Mn₂MoSi (Fm3̄m, no. 225) by DFT-PBEsol -> shear modulus 127 GPa, Young's modulus 332 GPa
ordered MgTe₀.₈S₀.₂ (I4̄m2, no. 119) by r2SCAN+rVV10 -> shear modulus 14 GPa, Young's modulus 38 GPa